First-principles data

ordered Hf0.5Zr0.5O2 [Pc, No. 7], Mg at the Hf position paired with Ta at the Hf position (Mg_Hf–Ta_Hf), ferroelectric orthorhombic phase with alternating (001) planes of Hf and Zr, q = -2, S = 1/2, near-C1 symmetry / PBEsol on HSE06 geometries / total hafnium spin population 0.03 electrons / total magnesium spin population 0.00 electrons / total oxygen spin population 0.26 electrons / total tantalum spin population 0.54 electrons / total zirconium spin population 0.18 electrons
monoclinic hafnium oxide, W at the Hf position paired with the O vacancy (W_Hf–V_O), defect charge +2, spin quantum number 1, O lattice site coordinated to 3 Hf, ⟨d⟩ = 2.08 Å, point symmetry approx. C1 / HSE06 hybrid DFT / total hafnium spin population 0.13 electrons / total oxygen spin population 0.48 electrons / total tungsten spin population 1.39 electrons